Simulation summary

| compound | system | functional | remark | Vbi at D = 0 (top electron barrier minus bottom) [V] |
|---|---|---|---|---|
| TiN/o-Hf₀.₅Zr₀.₅O₂/TiN stack in short circuit ((001)-oriented Pca2_1 film, N-terminated (111) electrodes) | 8 cation planes thick, ordered alloy, rock-salt TiN strained to fit the film, abrupt single-domain model, polarization counted from cubic fluorite, with 1/2 H added for each outermost cation at its top interface | TASK on r2SCAN+rVV10 geometries | not checked against measurements; an electrode reconstructed; such voltages were far off in lab checks, mostly with the wrong sign | -0.41 |